First-principles data

Compound & Symmetry & Method & Result \\
\hline
FeCo$_{2}$RhN & P4/mmm & r²SCAN & minimum Co–N interatomic distance 1.87 Å; minimum Fe–N interatomic distance 1.94 Å; minimum Fe–Rh interatomic distance 2.65 Å \\
K$_{2}$Tl$_{2}$MnO$_{6}$ & C2/m & r²SCAN & enthalpy of formation -1.39 eV per atom \\